tetragonal BiInCs2BrCl5 in #107 | HSE06@PBE | calculated Eg^dir 1.936 eV
hexagonal TiCo6SiGe5 in #183 | DFT (PBEsol) | density of states within about 0.4 eV of the Fermi energy 0.753 states/eV per atom | DOS spin polarization near EF -0.55 % | maximum local spin moment 0.161 μ_B
trigonal Zn3Mg3STe5 in #156 | HSE06 hybrid DFT | calculated Eg^dir 2.184 eV
BaNi2P2 in I4/mmm | r2SCAN meta-GGA | density of states within about 0.2 eV of the Fermi energy 0.692 states/eV per atom
monoclinic NiPt2CoSi4 in #6, -3% biaxial strain parallel to (010) | MACE-MPA-0 (machine-learned potential) | V/N 13.3 Å3/atom
tetragonal SnPbO2Se in #107, at 6 GPa | DFT (PBEsol) | volume change -7.450 %
orthorhombic GeSi2C2Sn in #44, +0.5% [010] uniaxial strain | DFT (PBEsol) | density of states within about 0.2 eV of the Fermi energy 0.261 states/eV per atom | strain energy per atom 0.170 meV per atom | uniaxial stress (tension positive) 0.627 GPa
orthorhombic Sn4Cu4PdAu3 in #38, -2.25% [100] uniaxial strain | DFT (PBEsol) | lattice parameter a 5.553 Å | unit cell dimension b 5.683 Å | c-axis length 13.07 Å | volumetric mass density 11.49 g/cm^3 | mean nearest-neighbour (NN) spacing 2.656 Å | shortest Sn–neighbor distance in the first coordination shell 2.668 Å